Simulation summary

With DFT-r2SCAN, we obtain for Ni2AgCu5 [Pmm2] (-3% uniaxial strain along [100], other dimensions held) a mean distance to the nearest neighbour of 2.478 Å, a shortest distance from Ag to its first shell of neighbours of 2.521 Å and a longest distance from Ag to its first shell of neighbours of 2.788 Å. With DFT-r2SCAN, we obtain for ZrTiMo2Si2 [Pmn21] (on the lattice of HfZrMo2Si2) a mean distance to the nearest neighbour of 2.593 Å and a mean distance from the Ti site to its 9 nearest neighbours of 2.869 Å. Calculations on C16H10ZnN4O2 [P-1] (+2.4% uniaxial strain along [100], other dimensions held) with HSE06+D3 yield a mean distance to the nearest neighbour of 1.194 Å, a shortest distance from H to its first shell of neighbours of 1.082 Å and a longest distance from H to its first shell of neighbours of 1.086 Å. With DFT-r2SCAN, we obtain for Pd5In [Cmmm] (+1.2% shear strain between [010] and [100]) a mean distance to the nearest neighbour of 2.763 Å, a shortest distance from Pd to its first shell of neighbours of 2.750 Å and a longest distance from Pd to its first shell of neighbours of 2.825 Å.